{"compound": "clean Ru(0001) surface", "system": "reaction BuNH2 → C4H10N* + H* (by C-H scission; BuNH2 = butylamine), 10 Pa gas pressure, 1.01 nm² cell", "method": "transition-state theory on optB88-vdW//r2SCAN+rVV10", "remark": "r2SCAN+rVV10 missed its lab check on sticking probabilities; assumes that the H is carried off", "base-10 logarithm of the per-site net rate in s⁻¹ at 150 °C, assuming no competing reactions": 4.5, "base-10 logarithm of the per-site net rate in s⁻¹ at 250 °C, assuming no competing reactions": 4.4, "base-10 logarithm of the per-site net rate in s⁻¹ at 350 °C, assuming no competing reactions": 4.4, "base-10 logarithm of the per-site net rate in s⁻¹ at 450 °C, assuming no competing reactions": 4.3}
{"compound": "amorphous Al2O3 with 7.2×10¹⁴ OH/cm²", "system": "reaction OH* + PhPO3H2 → C6H6O3P* + H2O (PhPO3H2 = phenylphosphonic acid), 10 Pa gas pressure, 1.11 nm² cell", "method": "transition-state theory on HSE06-D3(BJ)//r2SCAN+rVV10", "remark": "r2SCAN+rVV10 missed its lab check on sticking probabilities; includes a surface proton's move; one patch of a glass that a learned potential made; the slab has a lower form; with estimated vibrations", "base-10 logarithm of the per-site net rate in s⁻¹ at 150 °C, assuming no competing reactions": 4.0, "base-10 logarithm of the per-site net rate in s⁻¹ at 250 °C, assuming no competing reactions": 4.3, "base-10 logarithm of the per-site net rate in s⁻¹ at 350 °C, assuming no competing reactions": 4.2, "base-10 logarithm of the per-site net rate in s⁻¹ at 450 °C, assuming no competing reactions": 4.2}
{"compound": "amorphous Si3N4 with 4.3 NH2 and 4.3 NH per nm²", "system": "reaction NH2* + OctSH → C8H17S* + NH3 (OctSH = 1-octanethiol), 2.33 nm² cell, gas at 10 Pa", "method": "transition-state theory on HSE06-D3(BJ)//r2SCAN+rVV10", "remark": "r2SCAN+rVV10 missed its lab check on sticking probabilities; its edge-sharing tetrahedra may be unusually reactive; one patch of a glass that a learned potential made; the slab has a lower form", "base-10 logarithm of the per-site net rate in s⁻¹ at 150 °C, assuming no competing reactions": -3.8, "base-10 logarithm of the per-site net rate in s⁻¹ at 250 °C, assuming no competing reactions": -3.7, "base-10 logarithm of the per-site net rate in s⁻¹ at 350 °C, assuming no competing reactions": -3.6, "base-10 logarithm of the per-site net rate in s⁻¹ at 450 °C, assuming no competing reactions": -3.6}
{"compound": "amorphous TiO2 with 4.1×10¹⁴ OH/cm²", "system": "reaction butanal → C4H7O* + H* (as an enolate), 10 Pa gas pressure, 1.46 nm² cell", "method": "transition-state theory on HSE06-D3(BJ)//r2SCAN+rVV10", "remark": "r2SCAN+rVV10 missed its lab check on sticking probabilities; a by-product's leaving isn't counted; one patch of a glass that a learned potential made; the product can fall back, so it assumes a further step that takes 1 s; with estimated vibrations", "base-10 logarithm of the per-site net rate in s⁻¹ at 150 °C, assuming no competing reactions": -9.2, "base-10 logarithm of the per-site net rate in s⁻¹ at 250 °C, assuming no competing reactions": -10.0, "base-10 logarithm of the per-site net rate in s⁻¹ at 350 °C, assuming no competing reactions": -10.7, "base-10 logarithm of the per-site net rate in s⁻¹ at 450 °C, assuming no competing reactions": -11.2}
{"compound": "clean Cu(111) surface", "system": "reaction [C5H4N]* + Ru(EtCp)2 → EtCp* + [C5H4N]Ru(EtCp)* (Ru(EtCp)2 = bis(ethylcyclopentadienyl)ruthenium) at a full inhibitor layer of pyridine (bound by pyridine → C5H4N* + ½ H2; 4.7 per nm²), less one molecule per cell,, 10 Pa gas pressure, 1.48 nm² cell", "method": "transition-state theory on rev-vdW-DF2//r2SCAN+rVV10", "remark": "not checked against measurements; from a constrained structure, not a true saddle; the final products' energy is unknown; with estimated vibrations", "base-10 logarithm of the per-site net rate in s⁻¹ at 150 °C, assuming no competing reactions": -49.4, "base-10 logarithm of the per-site net rate in s⁻¹ at 250 °C, assuming no competing reactions": -40.1, "base-10 logarithm of the per-site net rate in s⁻¹ at 350 °C, assuming no competing reactions": -33.7}
{"compound": "Si(110), with one H on each top Si atom", "system": "reaction Si-H* + SiCl4 → Si-Cl* + SiHCl3, 1.25 nm² cell, gas at 10 Pa", "method": "transition-state theory on r2SCAN+rVV10", "remark": "this method missed its lab check on sticking probabilities", "base-10 logarithm of the per-site net rate in s⁻¹ at 150 °C, assuming no competing reactions": -20.3, "base-10 logarithm of the per-site net rate in s⁻¹ at 250 °C, assuming no competing reactions": -16.4, "base-10 logarithm of the per-site net rate in s⁻¹ at 350 °C, assuming no competing reactions": -13.7, "base-10 logarithm of the per-site net rate in s⁻¹ at 450 °C, assuming no competing reactions": -11.7}
{"compound": "bare TiN(100)", "system": "reaction Ru(dmbd)(CO)3 → Ru(dmbd)(CO)2* + CO* (Ru(dmbd)(CO)3 = tricarbonyl(2,3-dimethylbutadiene)ruthenium) at a full inhibitor layer of 3-hexyne (bound by hexyne → C6H9* + ½ H2; 2.8 per nm²), 1.78 nm² cell, gas at 10 Pa", "method": "transition-state theory on optB88-vdW//r2SCAN+rVV10", "remark": "not checked against measurements; an unconfirmed saddle; its electronic state is in doubt; the product can fall back, so it assumes a further step that takes 1 s; with estimated vibrations", "base-10 logarithm of the per-site net rate in s⁻¹ at 150 °C, assuming no competing reactions": -22.8, "base-10 logarithm of the per-site net rate in s⁻¹ at 250 °C, assuming no competing reactions": -21.5, "base-10 logarithm of the per-site net rate in s⁻¹ at 350 °C, assuming no competing reactions": -20.7}
{"compound": "amorphous HfO2 with 6.7 OH per nm²", "system": "reaction [C2H3O2]* + HfCp2Cl2 → Cl* + [C2H3O2]Hf(C5H5)2Cl* (HfCp2Cl2 = dichlorobis(cyclopentadienyl)hafnium) at a full inhibitor layer of acetic acid (bound by AcOH + OH* → C2H3O2* + H2O; 6.7 per nm²), less one molecule per cell,, 1.19 nm² cell, gas at 10 Pa", "method": "transition-state theory on HSE06-D3(BJ)//r2SCAN+rVV10", "remark": "not checked against measurements; an unconfirmed saddle; one patch of a glass that a learned potential made; the product can fall back, so it assumes a further step that takes 1 s; with estimated vibrations", "base-10 logarithm of the per-site net rate in s⁻¹ at 150 °C, assuming no competing reactions": -16.7, "base-10 logarithm of the per-site net rate in s⁻¹ at 250 °C, assuming no competing reactions": -16.1, "base-10 logarithm of the per-site net rate in s⁻¹ at 350 °C, assuming no competing reactions": -15.7}
{"compound": "clean W(110) surface", "system": "reaction MoO2(acac)2 → C10H13MoO6* + H* (by C-H scission; MoO2(acac)2 = bis(acetylacetonato)dioxomolybdenum) at a full inhibitor layer of aniline (bound by aniline → C6H6N* + ½ H2; 2.0 per nm²), less one molecule per cell,, 10 Pa gas pressure, 1.48 nm² cell", "method": "transition-state theory on r2SCAN+rVV10", "remark": "not checked against measurements; with estimated vibrations", "base-10 logarithm of the per-site net rate in s⁻¹ at 150 °C, assuming no competing reactions": 4.2, "base-10 logarithm of the per-site net rate in s⁻¹ at 250 °C, assuming no competing reactions": 4.1, "base-10 logarithm of the per-site net rate in s⁻¹ at 350 °C, assuming no competing reactions": 4.1}
{"compound": "amorphous WO3 with 4.1 × 10¹⁴ OH/cm² (model of W native oxide)", "system": "reaction O-H* + SiMe2(NMe2)2 → O-SiMe2(NMe2)* + HNMe2 (with further changes of bonds; SiMe2(NMe2)2 = bis(dimethylamino)dimethylsilane), 10 Pa gas pressure, 1.46 nm² cell", "method": "transition-state theory on rev-vdW-DF2//r2SCAN+rVV10", "remark": "this method missed its lab check on sticking probabilities; a lower path may exist; one patch of a glass that a learned potential made; other bonds change too; the saddle may be that of another motion", "base-10 logarithm of the per-site net rate in s⁻¹ at 150 °C, assuming no competing reactions": 4.3, "base-10 logarithm of the per-site net rate in s⁻¹ at 250 °C, assuming no competing reactions": 4.3, "base-10 logarithm of the per-site net rate in s⁻¹ at 350 °C, assuming no competing reactions": 4.2, "base-10 logarithm of the per-site net rate in s⁻¹ at 450 °C, assuming no competing reactions": 3.8}
{"compound": "amorphous SiO2 with 4.1×10¹⁴ OH/cm²", "system": "reaction O-H* + Mo(NtBu)2(NMe2)2 → O-Mo(NtBu)2(NMe2)* + HNMe2 (Mo(NtBu)2(NMe2)2 = bis(tert-butylimido)bis(dimethylamido)molybdenum) at a full inhibitor layer of bis(dimethylamino)dimethylsilane (bound by SiMe2(NMe2)2 + H* → SiC4H12N* + C2H7N; 2.1 per nm²), less one molecule per cell,, 10 Pa gas pressure, 1.45 nm² cell", "method": "transition-state theory on ωB97M-V//r2SCAN+rVV10", "remark": "not checked against measurements; from a constrained structure, not a true saddle; one patch of a glass that a learned potential made; the reference layer relaxed to a lower form; the slab has a lower form; with estimated vibrations", "base-10 logarithm of the per-site net rate in s⁻¹ at 150 °C, assuming no competing reactions": -0.8, "base-10 logarithm of the per-site net rate in s⁻¹ at 250 °C, assuming no competing reactions": -2.2, "base-10 logarithm of the per-site net rate in s⁻¹ at 350 °C, assuming no competing reactions": -3.1}
{"compound": "amorphous MoO3 with an OH density of 4.1 nm⁻², as a model of native Mo oxide", "system": "reaction O-H* + MoCl5 → O-MoCl4* + HCl at a full inhibitor layer of 3-hexyne (bound by hexyne + H* → C6H11*; 2.7 per nm²), 10 Pa gas pressure, 1.46 nm² cell", "method": "transition-state theory on r2SCAN+rVV10", "remark": "not checked against measurements; a higher saddle may lie on the way; from a constrained structure, not a true saddle; one patch of a glass that a learned potential made; the products lie above the transition state; the separated products may be too high; with estimated vibrations", "base-10 logarithm of the per-site net rate in s⁻¹ at 250 °C, assuming no competing reactions": -0.3, "base-10 logarithm of the per-site net rate in s⁻¹ at 400 °C, assuming no competing reactions": -0.3, "base-10 logarithm of the per-site net rate in s⁻¹ at 550 °C, assuming no competing reactions": -0.3}
{"compound": "amorphous InGaZnO4 with 6.9 OH per nm²", "system": "reaction O-H* + Ru(tmm)(CO)3 → O-Ru(CO)3(tmm·H)* (Ru(tmm)(CO)3 = tricarbonyl(trimethylenemethane)ruthenium), 1.16 nm² cell, gas at 10 Pa", "method": "transition-state theory on optB88-vdW//r2SCAN+rVV10", "remark": "r2SCAN+rVV10 missed its lab check on sticking probabilities; a lower path may exist; one patch of a glass that a learned potential made; the product can fall back, so it assumes a further step that takes 1 s; the saddle may be that of another motion; the slab has a lower form", "base-10 logarithm of the per-site net rate in s⁻¹ at 150 °C, assuming no competing reactions": -4.3, "base-10 logarithm of the per-site net rate in s⁻¹ at 250 °C, assuming no competing reactions": -6.1, "base-10 logarithm of the per-site net rate in s⁻¹ at 350 °C, assuming no competing reactions": -7.3, "base-10 logarithm of the per-site net rate in s⁻¹ at 450 °C, assuming no competing reactions": -8.2}
{"compound": "amorphous Ta2O5 with 4.7 OH per nm²", "system": "reaction O-H* + Ru(chd)(CO)3 → O-Ru(CO)3(chd·H)* (Ru(chd)(CO)3 = tricarbonyl(1,3-cyclohexadiene)ruthenium), 1.27 nm² cell, gas at 10 Pa", "method": "transition-state theory on optB88-vdW//r2SCAN+rVV10", "remark": "r2SCAN+rVV10 missed its lab check on sticking probabilities; one patch of a glass that a learned potential made; other bonds change too; the product can fall back, so it assumes a further step that takes 1 s; the slab has a lower form; with estimated vibrations", "base-10 logarithm of the per-site net rate in s⁻¹ at 150 °C, assuming no competing reactions": -5.6, "base-10 logarithm of the per-site net rate in s⁻¹ at 250 °C, assuming no competing reactions": -7.4, "base-10 logarithm of the per-site net rate in s⁻¹ at 350 °C, assuming no competing reactions": -8.7, "base-10 logarithm of the per-site net rate in s⁻¹ at 450 °C, assuming no competing reactions": -9.7}
{"compound": "clean Mo(110) surface", "system": "reaction [C4H4N]* + Mo(CO)6 → [C4H4N]Mo(CO)5* + CO at a full inhibitor layer of pyrrole (bound by pyrrole → C4H4N* + ½ H2; 4.6 per nm²), 10 Pa gas pressure, 1.54 nm² cell", "method": "transition-state theory on r2SCAN+rVV10", "remark": "not checked against measurements; with estimated vibrations", "base-10 logarithm of the per-site net rate in s⁻¹ at 150 °C, assuming no competing reactions": -7.7, "base-10 logarithm of the per-site net rate in s⁻¹ at 250 °C, assuming no competing reactions": -6.9, "base-10 logarithm of the per-site net rate in s⁻¹ at 350 °C, assuming no competing reactions": -6.4}